We ran DFT (r2SCAN) on HgMoZr2 (#123) and found that its heat of formation is -0.19 eV per atom.